r2SCAN+rVV10 run on amorphous SiO2 with 4.1 OH per nm², C atom (in C2H4; bonded to 2 H and C, and to Si of the surface) of reacted C2H4 (inserted into a surface Si-O bond), coverage 0.69 per nm² (remark: one small patch, and a learned potential made the glass; the surface is metastable, as it has a lower form; other products may be lower) finished: shortest C–H bond = 1.09 Å, max. C-H bond distance = 1.10 Å, r(C-C) = 1.52 Å, C(adsorbate)-Si(surface) bond distance = 1.86 Å, vertical distance above the highest heavy atom of the adsorbate-free surface = -0.4 Å